* Cd2TiSnO6 in #146, Sb_Cd center (site 1 of 2), 1 out of 8: PET-OMAD-S (machine-learned potential) substitutional energy 0.6 eV
* ilmenite-type magnesium titanium trioxide: DFT (LDA) (remark: doubtful: it includes the strain energy of another functional's geometry) ΔEf -3.3 eV per atom [measured: formation enthalpy -1576.2 kJ/mol]
* BiSbSe3(010) surface in #9, 14.9 Å slab: rSCAN computed direct band gap 0.985 eV
* Ga2Al2P3As in Cm, (010) surface, 5.9 Å film: DFT-r2SCAN EA 5.0 eV
* chromic anhydride in #40, neutral Va_O center (site 1 of 3), supercell size: 32 atoms: r2SCAN+rVV10 net magnetic moment of the simulation cell (spin only) 2 Bohr magnetons
* Pb2AlTaO6 in #225: DFT-r2SCAN bulk modulus B0 192 GPa
* NaHS in P21/m, (110) surface, 8.7 Å film: DFT (LDA) EA 2.0 eV
* RbBSe3(001) surface in #14, 5.9 Å slab: HSE06@PBE EA 2.7 eV
* FeCo2 in P-3m1, (0001) surface, 12.1 Å film: DFT-PBEsol density of states within about 0.2 eV of the Fermi energy 1.291 states/eV per atom, spin polarization P close to the Fermi level -59.25 %, maximum local spin moment 2.368 Bohr magnetons
* NbVC in P3m1, neutral V vacancy, 27-atom cell: DFT-r2SCAN mean outward displacement of first-shell atoms from the defect site 0.082 angstrom, displacement d_max of the most displaced host atom 0.085 angstrom
* ZrAlN2 in P-3m1, (10-10) surface, 7.8 Å film: BLYP (remark: doubtful: it includes the strain energy of another functional's geometry) surface energy σ 1.4 J m⁻²
* Fe2Ni3, (001)-oriented film, roughly 13 Å in thickness, corresponding to a {110} face of the cubic parent: DFT-r2SCAN workfunction 4.3 eV